Computed values

When a free-standing (100) slab of tetragonal (P42/nmc) ZrO2 with 3 cation layers (Miller indices referred to a 3.6 × 3.6 × 5.2 Å cell, clean surface) is calculated with one-shot HSE06 on r2SCAN+rVV10 orbitals and geometries (remark: not checked against measurements), the total energy of the corresponding bulk phase relative to the bulk m-phase (P21/c) is 96.6 meV per cation.

When a free-standing (001) slab of tetragonal (P42/nmc) Hf0.5Zr0.5O2 with 6 cation layers (indices based on a 3.6 × 3.6 × 5.2 Å unit cell, layered Hf/Zr ordering, 1 adsorbed HCl per face, 26 Å² surface cell) is calculated with HSE06 on r2SCAN+rVV10 geometries (remark: not checked against measurements), the total energy of the corresponding bulk phase relative to the bulk m-phase (P21/c) is 124.3 meV per cation.

When a free-standing (100) film of 6 cation layers cut from tetragonal (P42/nmc) HfO2 (indexed on a 3.6 × 3.6 × 5.2 Å cell, bare) is calculated with LDA on r2SCAN+rVV10 geometries (remark: not checked against measurements), the total energy of the corresponding bulk phase relative to the bulk m-phase (P21/c) is 114.6 meV per cation.